Within rev-vdW-DF2, trisilylamine adsorbed on bare C54-TiSi2(001) (adsorbed without dissociation, 0.64/nm²) (remark: the thin slab distorts; the surface is metastable, as it has a lower form; at best metastable, as a reacted form is lower in r2SCAN+rVV10; a bond of the surface opens) is found to have a minimum Si-Ti distance between adsorbate Si and surface Ti of 2.63 Å.

Within DD-RSH-CAM, Mo_i in cubic Y2O3 (remark: a lower state may be missing; this method missed its lab check on levels) is found to have a ZPL energy for hole capture by the +2 charge state of 4.16 eV, an E_rel (h⁺ capture at q = +2) of 1.08 eV, an average phonon energy for hole capture in charge state +2 of 61 meV, a Huang–Rhys factor (lower bound) for hole capture in the +2 charge state of 17.7, a classical barrier for nonradiative hole capture in charge state +2 of 2.21 eV and a vertical emission energy for radiative hole capture by the +2 state of 3.09 eV.

the gas-phase dissociative ionization e⁻ + SiH2(OEt) → SiH(OEt)⁺ + H + 2 e⁻ was studied in CCSD(T)//ωB97X-D3(BJ) (remark: not checked against measurements), where its thermochemical threshold at 0 K equals 10.63 eV.

Within PBE0-D3(BJ), the gas-phase reaction WEt6 + H2O → WEt5(OH) + C2H6 is found to have a magnitude of the imaginary frequency at the transition state of 1230 cm-1, a TS O-H bond distance (cleaving bond) of 1.212 Å, a TS W-C bond distance (cleaving bond) of 2.503 Å, a forming C-H bond length in the transition state of 1.405 Å and a forming W-O bond length in the transition state of 2.222 Å.

the aqueous oxidation of the Si-Si bond of Si(SiH3)(SnH3)(OH)-SiH3 (a cluster model of SiGeSn) by HO2⁻ (stepwise oxidation mechanism, 3 additional explicit waters, etchant concentration 1 mol/L) was studied in ωB97M-V/C-PCM//B3LYP-D4 (remark: this method missed its lab check), where its Gibbs free energy of the reactant complex relative to the separated reactants at 25 °C equals -21.1 kJ mol⁻¹, its G_rel of the 1st TS (forming Si–O bond, 25 °C, zero at separated reactants) equals 29.4 kJ mol⁻¹, its Gibbs energy change on forming the intermediate (bond not yet broken) from the isolated reactants at 25 °C equals 2.0 kJ mol⁻¹, its relative free energy ΔG of transition state 2 (3 H transfers accompanying Si–O formation and rupture of Si–Si and O–O) at 25 °C with the separated reactants taken as zero equals 26.1 kJ mol⁻¹ and its Gibbs free energy change from the separated reactants to the product complex at 25 °C equals -535.4 kJ mol⁻¹.

Within ωB97M-V//ωB97X-D3(BJ), the gas-phase dissociative ionization e⁻ + AlMe3(PMe3) → AlMe2(PMe3) + CH3⁺ + 2 e⁻ (remark: not checked against measurements) is found to have a thermochemical threshold at 0 K of 13.43 eV.

adsorbed methanol on the bare (111) surface of rhodium (adsorbed without dissociation, 1.01/nm²) was studied in RPBE, where its minimum O-Rh distance between adsorbate O and surface Rh equals 2.43 Å.

Within r2SCAN with half a core hole, a hydroxyl's O at interstitial H (charge +1) in amorphous InGaZnO_x (In/Ga/Zn molar ratio 5/1/3) (remark: such values missed their lab check; a learned potential made the glass; some sites aren't minima in HSE06; some sites include a lasting rearrangement of the glass) is found to have a center of gravity of the O K-edge absorption from 528 to 548 eV (mean of 16 sites, 1 eV broadening, energy scale calibrated to the measured ZnO peak) of 539.91 eV, an O K-edge absorption centroid (528–548 eV, 1 eV broadening, calibrated to the measured ZnO peak, minimum over 16 sites) of 539.35 eV, a spectral centre of mass of the O K-edge absorption (528 to 548 eV, 1 eV smearing, calibrated using the measured peak of ZnO, maximum among 16 sites) of 540.25 eV, a site-to-site scatter of the normalized first moment of the O K-edge absorption spectrum (1σ, 16 sites) of 0.28 eV, a centroid of the O K-edge X-ray absorption spectrum from 528 to 548 eV, broadened by 1 eV, aligned to the experimental peak of ZnO and averaged over the 6 O sites coordinated by 2 In and 1 Zn of 539.77 eV and a normalized first moment of the O K-edge absorption spectrum over 528–548 eV (1 eV broadening, calibrated to the measured ZnO peak, 5-site average for O bound to 3 In) of 539.92 eV.

Within LAK ΔSCF on r2SCAN geometries, a Ga atom (with a share of the trapped electrons; neighbours O at 1.87, 1.88 and 1.97 Å; nearest metal Ga at 2.47 Å; 1.71 Å from the defect) at an O vacancy (charge 0; the missing O was bonded to 3 Ga; nearest metals Ga at 1.4 Å, Ga at 1.7 Å, Ga at 2.1 Å, Ga at 3.5 Å and Ga at 3.5 Å) in amorphous In-Ga-Zn oxide (In:Ga:Zn = 1:3:2) (remark: not checked against measurements; a learned potential made the glass) is found to have a ΔBE(Ga 2p) relative to the Ga mean in the defect-free film of -0.63 eV.

one Se atom on free-standing pristine monolayer h-BN was studied in r2SCAN+rVV10 (remark: r2SCAN+rVV10 missed the one such barrier measured; bonds of the sheet break open), where its transition-state energy for permeation relative to the free atom equals 7.37 eV.

Within r2SCAN ΔSCF on r2SCAN+rVV10 geometries, chlorinated α-Al2O3(0001), with 5.1 terminal Cl and 5.1 bridging OH per nm² (remark: its lab check passed, but had no case like this; its calibration, in a metal, may not carry over) is found to have an Al 2p3/2 binding energy (interior line, about 6 Å deep, referenced to the vacuum level, calibrated to one measured line) of 81.35 eV.

Within RPBE, a single W atom adsorbed on TiN(111) with a complete O overlayer at the bulk-continuation N sites (remark: the same calculation in r2SCAN+rVV10 missed its lab check on barriers; an idealized termination) is found to have a minimum activation energy for surface diffusion by hopping of 1.285 eV.

Hg_Ga in beta-Ga2O3 (energetically preferred configuration in each charge state) was studied in DD-r2SCAN (remark: not checked against measurements), where its charge-state -1 relaxation volume, Fermi level pinned to the valence band edge equals 13.6 Å^3, its relaxation volume ΔV_rel of the -1 charge state, Fermi energy at the conduction band edge equals 6.4 Å^3, its slope of defect formation energy vs. (001) biaxial tensile strain, charge state -1, Fermi level at VBM equals -274 meV/% and its slope of defect formation energy vs. tensile strain, uniaxial stress along [100], charge -1, Fermi level at the valence band edge equals -52 meV/%.

gaseous MoOCl(NEt2)⁺ (doublet, cation of: chloro(diethylamido)oxomolybdenum) was studied in ωB97X-D3(BJ), where its Hirshfeld charge of the molybdenum atom equals 0.92 e, its Hirshfeld charge of the oxygen atom equals -0.22 e, its Hirshfeld charge of the chlorine atom equals -0.08 e, its Hirshfeld charge on the NEt2 ligand equals 0.38 e, its Hirshfeld ρs(Mo) equals 1.04 and its Hirshfeld ρs(O) equals -0.01.

Within r2SCAN+rVV10, one Sr atom on defect-free freestanding single-layer 1T-ZrS2 (at its landing site) (remark: this method missed its lab check) is found to have an absolute out-of-plane displacement from the sheet mid-plane of 3.24 Å.

A Ti atom (bonded to 3 O at 2.00 to 2.22 Å and 3 N at 2.06 to 2.07 Å; in the electrode's outer plane that the polarization points towards) in a stack of orthorhombic Hf0.5Zr0.5O2 between TiN(111) electrodes was studied in LAK ΔSCF on r2SCAN geometries (remark: atoms' shifts narrowly missed their lab check; one small model of the interface; the stack's own moments are left out), where its titanium 2p3/2 photoelectron binding energy Eb below the Fermi level, calibrated to one experimental reference line equals 454.90 eV and its XPS binding-energy shift of Ti 2p referenced to the average line in the electrode's interior equals -0.08 eV.

nitrogen substituting for oxygen in amorphous indium zinc oxide with In:Zn = 1:3 (on the O site with neighbors In (2.08 Å), In (2.11 Å), Zn (2.15 Å) and In (2.35 Å) in the pristine host) was studied in HSE06 (relaxed in HSE06) (remark: a learned potential made the glass; not checked against measurements, and a related check on crystals missed; one site in one model), where its donor ionization energy (+/0) equals -0.44 eV, its (0/-) CTL below the CBM equals 0.33 eV, its (+/-) CTL above the VBM equals 2.23 eV, its (+/0) CTL above the VBM equals 2.62 eV and its acceptor ionization energy (0/-) equals 1.85 eV.

Re_Si in β-Si3N4 (spin magnetic moments of 0 and 1 μB in charge states -1 and -2, respectively, metastable in charge state -1) was studied in r2SCAN + one-dimensional multiphonon theory with HSE06 coupling (remark: one charge is never the lowest (negative U); other routes probably dominate; such values missed their lab check badly, and real capture can be far faster), where its direct multiphonon hole capture cross-section at room temperature, charge state -2 equals 4.8e-18 cm².

Within r2SCAN, Cl at the Σ9 (114)[1-10] symmetric tilt grain boundary in fcc Ir (one solute atom per 1.25 nm²) (remark: not checked against measurements; the parted cell's thin grains changed as it relaxed) is found to have a surface binding energy of the solute relative to a substitutional site in bulk Ir, negative for binding, for the site inherited from the cleaved boundary of -4.95 eV.

Within HSE06, interstitial H at the interfaces of SiO2 with both polar surfaces of 4H-SiC (1.2 Å into the amorphous SiO2 from interface 1, the Si face, (0001), of 4H-SiC against SiO2, bonded to 1 C at charge +2, bonded to 1 Si at charge -1) (remark: one site in one model; this method missed its lab check) is found to have an isotropic part of the 29Si hyperfine tensor at the atom with the largest spin, charge state 0 of -517.9 MHz.

Within ωB97X-D3(BJ), gaseous IrI4 (name: iridium tetraiodide) is found to have a zero-point energy of 0.069 eV, a lowest harmonic frequency of 26 cm-1 and a highest harmonic frequency of 247 cm-1.

Within r2SCAN on an unrelaxed geometry taken from a crystal, gaseous Rh(hfac)(C2H4)2 (from the crystal with space group Pnma, 4 formula units per primitive cell) is found to have an energy of the S = 1 state relative to the S = 0 state of 246 kJ/mol.

Within B2GP-PLYP-D3(BJ)//ωB97X-D3(BJ), the gas-phase dissociative ionization e⁻ + SnMe2I2 → SnMeI2⁺ + CH3 + 2 e⁻ (remark: not checked against measurements) is found to have a thermochemical threshold at 0 K of 9.92 eV.

Al(dmap) adsorbed on Cu(111) (dmap: 1-dimethylamino-2-propoxide) was studied in rev-vdW-DF2, where its q_Bader(ads) equals 0.93 e, its work-function difference between the surface with and without the adsorbate, one adsorbate per 0.9 nm² equals -1.77 eV and its maximum harmonic vibrational wavenumber of the adsorbate equals 3030 cm-1.

A Ga atom (bonded to 4 O; 3.90 Å from the defect) at interstitial H (charge +1; as a hydroxyl; nearest metals Zn at 2.5 Å, Zn at 2.5 Å, Zn at 2.5 Å, Zn at 2.9 Å and Ga at 2.9 Å) in a-Ga-Zn-O (cation ratio Ga:Zn = 1:2) was studied in r2SCAN (remark: not checked against measurements; a learned potential made the glass; without the cell's charged background, about 0.2 eV higher per unit of positive charge; with the core hole its sign may differ), where its initial-state Ga 1s core-level binding energy shift relative to the Ga average in the defect-free film equals 0.24 eV and its change in the atom's initial-state Ga 1s binding energy on introducing the defect equals -0.02 eV.

Within DD-PBE0 on r2SCAN geometries, an extra Mg atom in amorphous Al2SiO5 (mean over cells' lowest sites) (remark: not checked against measurements; a learned potential made the glass; a charge between them is left out, as it didn't stay on the guest) is found to have a (2+/0) CTL above the VBM of 5.49 eV.

A Cl atom (in Cl3Hf; bonded to Hf; Cl-Hf 2.28 Å) of the adsorbed product of the step HfCl4 → HfCl3* + Cl* on InP(110) (clean surface) (at a coverage of 0.68/nm²) was studied in r2SCAN+rVV10 (remark: the product may have lower forms), where its Δz above the uppermost heavy atom of the adsorbate-free surface equals 3.5 Å.

[IrCl6]²⁻ dissolved in water (octahedral structure, 2S + 1 = 2) was studied in B3LYP-D4/C-PCM with 12 explicit outer waters, where its average iridium–chlorine bond length equals 2.365 Å, its no. of H-bonds donated to outer H₂O equals 0.00 and its count of accepted hydrogen bonds from outer-sphere water equals 8.

MoOCl4 adsorbed on bare monoclinic WO3(001) (coverage 0.92 per nm², intact) was studied in r2SCAN+rVV10, where its minimum Cl-W distance between adsorbate Cl and surface W equals 2.81 Å, its minimum Mo-O distance between adsorbate Mo and surface O equals 2.26 Å, its largest change in d(Mo–Cl) from the free to the adsorbed molecule equals 0.159 Å and its largest change in d(Mo–O) from the free to the adsorbed molecule equals 0.003 Å.

gaseous ZnEt2(OH2) was studied in PBE0-D3(BJ), where its electric dipole moment equals 2.29 D, its energy of the highest occupied molecular orbital equals -6.22 eV, its calculated HOMO–LUMO gap equals 5.55 eV, its zero-point vibrational energy equals 401.2 kJ mol⁻¹, its S⦵(298 K) equals 431 J/(mol K) and its harmonic IR peak position of the most intense band equals 243 cm-1.

Within RPBE, S substituting for Si at the coincidence interface of tetragonal WSi2(110) with Si-terminated 3C-SiC(111) (one solute atom per 0.71 nm², matched at 4:9 surface cells, rotated by 0.2°, SiC strained by -1.7% and -2.5%) (remark: not checked against measurements; an idealized interface, with no sites tried inside the SiC) is found to have a lowest segregation energy, referenced to a substitutional site in bulk WSi2 (negative values favour segregation) of -2.38 eV.

Within r2SCAN+rVV10 on rescaled rev-vdW-DF2 geometries, Al-doped ferromagnetic Ni(100) (one Ni site substituted, 1.7 Å below the surface) (remark: the same calculation in rev-vdW-DF2 missed its lab check on pure metals) is found to have an E_sub (Al from Al(s), Ni to FM Ni(s)) of -1.43 eV and a segregation energy E_seg with respect to the same type of site at a depth of 5.2 Å (negative if this site is favoured) of 0.05 eV.